First-principles data

TiSi2O6 [C222], Sb substituting for Si, 25% Sb by LDA => largest spin moment on one atom 0.197 μB
monoclinic magnesium metavanadate [C2/m], neutral vacancy on the O sublattice (3-fold site), 27-atom supercell by PBE (remark: doubtful) => largest spin moment on one atom 1.272 μB
gallium(III) nitride, neutral vacancy on the Ga sublattice, 36-atom supercell by PBE+D3(BJ) => largest spin moment on one atom 0.594 μB
NaCrSe2 [R-3m] by r2SCAN => largest spin moment on one atom 2.973 μB [observed: ordered moment = 2.36 μB (for Cr, powder neutron diffraction)]
calcite-type manganese(II) carbonate by r2SCAN => largest spin moment on one atom 4.549 μB [observed: ordered moment = 5 μB (calcite, for Mn)]
orthorhombic chromium(III) oxychloride [Pmmn] by rev-vdW-DF2 => largest spin moment on one atom 2.831 μB
monoclinic ordered Ge1.5Si1.5N4 [C2], O on the N site (site 1 of 4), O doping level: 6.25% by LDA => largest spin moment on one atom 0.588 μB
monoclinic HfVS4 (hafnium vanadium sulfide) [Pc] by PBEsol+U => largest spin moment on one atom 1.578 μB